First-principles data

crystal  theory  remark  result
Fm-3m Ir2P(110) on R-3m Ba3V2O8(01-12)  r2SCAN+rVV10  -  shortest distance across 2.11 Å; interface dipole 1.91 eV
ZnF2 (110) [P42/mnm] with an YSi (111) [Cmcm] overlayer  r2SCAN+rVV10  -  shortest distance across 2.25 Å; interface dipole -0.843 eV
Cu2CdSiSe4 (110) [Pmn21] with a Ni3B (001) [Pnma] overlayer  r2SCAN+rVV10  -  shortest distance across 2.12 Å; interface dipole 0.514 eV
SrMg2Bi2 (0001) [P-3m1] on top of CdSiAs2 (110) [I-42d]  r2SCAN+rVV10 with HSE06 band edges  -  valence offset (film less substrate) 0.742 eV; conduction offset (film less substrate) -0.147 eV
amorphous SiO2/HfO2 with an oxide layer of 75% Eu and 25% Ta  r2SCAN meta-GGA  a learned potential made the glass  threshold shift -0.436 V; added thickness 2.86 Å; energy per cation from its crystalline oxide -0.102 eV
Fm-3m Pd(110) on C2/c BiO2(100)  r2SCAN+rVV10 with HSE06 band edges  this method failed a lab check: a barrier's change between two metals on one substrate  electron barrier 0.141 eV; hole barrier 2.17 eV
CaCl2 (100) [Pnnm] on top of BeO (11-20) [P63mc], lattice match 2  r2SCAN+rVV10 with HSE06 band edges  -  valence offset (film less substrate) 0.561 eV; conduction offset (film less substrate) -1.99 eV
Bi2O2Te (101) [I4/mmm] on top of TiO2 (110) [P42/mnm]  r2SCAN+rVV10 with HSE06 band edges  -  valence offset (film less substrate) 2.98 eV; conduction offset (film less substrate) -0.191 eV